triclinic La3SiI5 (P-1) by GGA-PBEsol -> ΔE_f -1.45 eV atom⁻¹